{"compound": "Li₄SrP₂", "space_group": "R3̄m", "system": "600 K", "method": "DFT (r2SCAN)", "lattice heat conductivity [W/(m·K)]": 1.9, "κ_lat without phonon-isotope scattering [W/(m·K)]": 1.9, "lattice thermal conductivity at a grain size of 100 nm [W/(m·K)]": 1.6, "lattice contribution to the thermal diffusivity [mm²/s]": 0.86, "isochoric volumetric heat capacity [MJ/(m³ K)]": 2.23, "heat-capacity-weighted phonon–phonon linewidth in per cent of frequency": 5.2}